Simulation summary

Within r2SCAN+rVV10, SnSr₂Se₄ (space group P2₁/c) is found to have a shortest Sn–Se bond length of 2.50 Å and a shortest Sr–Se bond length of 3.10 Å.

Ti₃InN₂ (space group P6₃/mmc) was studied in DFT-r2SCAN, where its absorption cross section per unit volume of a small sphere in water from 400 to 700 nm equals 17 μm²/μm³ and its absorption cross section per unit volume of a small sphere in water from 700 to 1350 nm equals 4.1 μm²/μm³.

Within r2SCAN+rVV10, C12H14O2 (space group P-1) is found to have a Pugh's ratio B/G of 2.07, a speed of sound (longitudinal) of 4.07 km s⁻¹, a speed of sound (transverse waves) of 2.21 km s⁻¹, a vm of 2.46 km s⁻¹, a θ_Debye of 359 K and a minimum phonon thermal conductivity of 1.1 W m-1 K-1.

Within r2SCAN+rVV10, CdCaSrBr₆ (space group P3̄1c) is found to have an E_f of -1.89 eV/atom.

Within DFT-r2SCAN, ordered Ge₀.₄₃₇₅Si₀.₅₆₂₅ (space group P1) is found to have a DOS effective mass md* of the conduction band of 1.1 m_0, a conduction-band effective DOS at 300 K of 2.9e+19 cm⁻³, an energy difference between the first and second conduction bands of 0.03 eV, a valence-band hole effective mass of 0.27 m_0, a hole density-of-states effective mass of 0.62 m_0 and an effective density of states at the valence band edge at 300 K of 1.2e+19 cm⁻³.

Ga₄ZnLa (space group Cmcm) was studied in DFT-r2SCAN, where its bandwidth of hyperbolic dispersion equals 0.00 eV and its average interband ε₂ between 800 and 2500 nm equals 65.

Within DFT-r2SCAN, Ga₅PtHf (space group P4/mmm) is found to have an imaginary part of the interband dielectric function at 3 eV of 18 and an imaginary part of the interband dielectric function at 5 eV of 10.

Within DFT-r2SCAN, Ni₄Mg₈Y (space group I4/mmm) is found to have a shortest Mg–Ni bond length of 2.67 Å and a shortest Y–Mg bond length of 3.08 Å.